DFT results

When tetragonal carbon diselenide (P4_2/mnm) (p = 2 GPa, P41212 before relaxation) is calculated with DFT (LDA), the enthalpy relative to the P42/mnm phase is 0.44 meV atom⁻¹.